Compound  System  Method  Remark  Site-projected s spin magnetisation (PAW sphere) [electrons]  p-orbital spin population in the atom's PAW sphere [electrons]  d-orbital spin population in the atom's PAW sphere [electrons]
low-density amorphous structure of InGaZnO4 at 4.75 grams per cubic centimetre  In atom (neighbours O at 2.03, 2.10, 2.11 and 2.17 Å; nearest metal Zn at 2.95 Å; 2.18 Å from the defect) at an O vacancy (charge +1; the missing O was bonded to 3 In; nearest metals In at 2.2 Å, In at 2.3 Å, In at 3.0 Å, Zn at 3.2 Å and In at 3.7 Å)  LAK on r2SCAN geometries  a learned potential made the glass; this form is never the stable one in HSE06  0.051  0.031  0.005